Calculated properties

Formula  System  Functional  Remark  Loss of infrared intensity per cell, expressed as that of a single line of equal height [km/mol]
hydroxylated α-cristobalite SiO2(101) (single silanols, 4.9 OH/nm²)  loss peak (mostly the O-H stretch of OH bonded to Hf; the higher in wavenumber of 2 such) in the infrared difference spectrum (after less before, reacting groups only, field normal to the surface, 20 cm-1 line width) of the step Hf-O-H* + TiCl4 → Hf-O-TiCl3* + HCl (earlier: HfCl4 binds at O-H and loses Cl as HCl, then H2O replaces the grafted group's Cl with OH, releasing HCl (three times)), 1.6 nm² cell  r2SCAN+rVV10  not checked against measurements; the product may have lower forms  100